{"compound": "Ag2HgS3SnTe", "space_group": "Cm, No. 8", "method": "r2SCAN+rVV10", "magnetic moment per atom [μ_B/atom]": 0.0}
{"compound": "berndtite (tin disulfide)", "space_group": "P-3m1, No. 164", "experiment": "formation enthalpy = -40 kcal/mol (berndtite)", "method": "r2SCAN+rVV10", "E_form [eV atom⁻¹]": -0.5}
{"compound": "IrO12Sb6", "space_group": "R-3, No. 148", "method": "DFT-r2SCAN", "E_form [eV atom⁻¹]": -1.2}
{"compound": "strontium tantalum oxide (Sr3Ta2O8)", "space_group": "C2/c, No. 15", "method": "an estimate of Ce³⁺'s light (r2SCAN+U ΔSCF and a learned potential's force constants)", "Ce(III) luminescence Stokes shift (est.) [eV]": 0.49, "estimated bandwidth of each component of the Ce³⁺ emission doublet at room temperature [meV]": 292}